Calculations on Si on La's site next to Zr on La's site in hexagonal La2O3 [P-3m1] (charge +1, spin 1/2, about Cs symmetry, nucleus: Zr with 5 O at 2.04 to 2.45 Å and 1 Si at 3.09 Å, part of the defect and with the most spin) with PBEsol on HSE06 geometries (remark: not checked against measurements; this charge is never the stable one) yield a ⁹¹Zr nuclear quadrupole coupling constant (NQCC) of -70.3 MHz.
Calculations on an O atom (bonded to 1 In and 3 Zn; 3.20 Å from the defect) at an O vacancy with one H 3.9 Å away (charge -1; as H on metal; the missing O was bonded to 1 Ga and 3 Zn; the metals nearest to the vacant site are Ga at 1.6 Å, Zn at 1.6 Å, Ga at 2.0 Å, Ga at 3.2 Å and Ga at 3.3 Å) in amorphous In-Ga-Zn oxide (In:Ga:Zn = 1:3:2) with HSE06 on r2SCAN geometries (remark: such values missed their lab check; a learned potential made the glass; it may ionize in a larger cell; metals trap two of the electrons, and in HSE06 such forms are almost never as stable as charge +1) yield a C_Q(¹⁷O) of -2.01 MHz.
With HSE06, we obtain for a Si dangling bond (backed by three Si, a centre of the Pb family) with added O near the interface of SiO2/Si0.75Ge0.25(110) interface with the Si0.75Ge0.25 strained to Si (0.8 Å into the Si0.75Ge0.25 from interface 2) (remark: one site in one model; the passivant also bonds to other atoms; the defect moves or rebonds away from this site) a net spin polarization N↑ − N↓ in charge state 0 of 1 μ_B, a d_min of the O atom (bond to Si, q = 0) of 1.621 angstrom, an IAO charge on the oxygen atom (q = 0) of -0.88 e and a maximum Hirshfeld spin moment on a single atom (Si), charge state 0 of 0.52 μ_B.
With optB88-vdW//rev-vdW-DF2, we obtain for breakdown of Pt(CH3)2(CO)2 already adsorbed on platinum (111) into Pt(CH3)(CO)2* and CH3* (remark: this method puts whole depositions too far uphill; a ligand is bound by another atom than usual) a reaction energy E_rxn, non-interacting separate adsorbates of -0.19 eV.
With transition-state theory on HSE06-D3(BJ)//r2SCAN+rVV10 with a CCSD(T) cluster correction, we obtain for the etch step (*O)3SiF + H2O(g) → (*O)2SiF(OH) + *OH (H2O breaking the Si-O back bond; biaxially strained by +2%) on single-silanol-terminated (101) surface of α-cristobalite SiO2 with a hydroxyl density of 4.9 nm⁻² (1.70 nm² cell) (remark: r2SCAN+rVV10 missed its lab check on barriers; a higher saddle may lie on the way) a base-10 logarithm of the reaction rate in s⁻¹ per unoccupied site, starting from the gaseous reactant at 1 Torr and 25 °C of -18.1, a base-10 logarithm of the reaction rate in s⁻¹ per unoccupied site, starting from the gaseous reactant at 1 Torr and 250 °C of -9.5, a base-10 logarithm of the reaction rate in s⁻¹ per unoccupied site, starting from the gaseous reactant at 1 Torr and 600 °C of -4.7, a log10 of the rate constant in s⁻¹ for reaction from the adsorbed state at 25 °C of -17.7, a log10 of the rate constant in s⁻¹ for reaction from the adsorbed state at 250 °C of -4.8 and a log10 of the rate constant in s⁻¹ for reaction from the adsorbed state at 600 °C of 2.1.
Calculations on H_i in a-In-Si-Zn-O (In:Si:Zn = 3:1:2) (mean over sites) with DD-PBE0 (remark: a learned potential made the glass; not checked against measurements; in r2SCAN it would probably ionise first at some sites; a larger cell would probably lower r2SCAN's barrier at some sites) yield an Ea,min of the single hop from H on metal to hydroxyl, q = -1 of 1.08 eV.
With LDA on r2SCAN+rVV10 geometries, we obtain for a free-standing (111) film of 6 cation layers cut from monoclinic (P21/c) Hf0.5Zr0.5O2 (Hf and Zr in alternate planes, bare, doped with 1 La for Hf and 1 interstitial H per 49 Å² cell, dopants in the second cation layer) (remark: the same calculation in r2SCAN+rVV10 missed its lab check) a segregation energy relative to the film center (negative if favorable) of -0.884 eV per La.
Calculations on an In atom (with a share of the trapped electrons; neighbours O at 2.14, 2.20, 2.22 and 2.35 Å; nearest metal In at 2.92 Å; 1.78 Å from the defect) at an O vacancy with one H 2.1 Å away (charge -1; as H on metal; the missing O was bonded to 3 In and 1 Zn; the metals nearest to the vacant site are In at 1.6 Å, In at 1.8 Å, Zn at 2.4 Å, In at 2.8 Å and In at 3.5 Å) in a-InGaZnO (In:Ga:Zn = 10:1:1) with LAK on r2SCAN geometries (remark: such values missed their lab check, which had only other elements; a learned potential made the glass; it may ionize in a larger cell; metals trap two of the electrons, and in HSE06 such forms are almost never as stable as charge +1) yield a ¹¹⁵In nuclear quadrupole coupling constant (C_Q) of -231 MHz and an asymmetry parameter η of the electric field gradient tensor of 0.37.
With LAK on r2SCAN geometries, we obtain for BAs (F-43m) with C on 6.25% of the As sites (2.3×10²¹ cm⁻³) (periodic array of neutral dopants, at the undoped r2SCAN lattice, no spin-orbit coupling) (remark: the same calculation in HSE06 missed its lab check) a m_opt (pristine host, rigid-band model, equal hole density) of 0.388 m_e and a rigid-band unscreened plasma energy of the pristine host at equal hole density of 2.85 eV.
With r2SCAN+rVV10, we obtain for the reaction WF5* → WF4* + F* (further dissociation; following WF6 → WF5* + F*; the grafted W is bonded to two O of the surface) on clean (-111) facet of monoclinic ZrO2 (1.33 nm² cell) (remark: not checked against measurements) a net energy change on reaction, ΔE of -0.08 eV and a ΔEr to the product at the lowest-energy site found of -0.76 eV.
Calculations on polar orthorhombic (Pca21) Hf0.5Zr0.5O2 with Se on 1.56% of the anion sites (stress-free, one quasi-random Hf16Zr16O63Se cell, uniform polarization reversal with the polar and spacer layers swapping roles) with HSE06 on r2SCAN+rVV10 geometries (remark: not checked against measurements; may be too low, as this method's own top may lie elsewhere; another path to the same state is lower) yield a ferroelectric switching barrier of 46.1 meV per formula unit.
Calculations on rock salt ZnO with Mn on 16.7% of the cation sites (stress-free, one quasi-random Zn40Mn8O48 cell) with r2SCAN+rVV10 yield a crystal volume per cation-sublattice site of 19.64 Å³ and a spin-only net moment per cell, calculation started from ferromagnetic alignment of 40 μ_B.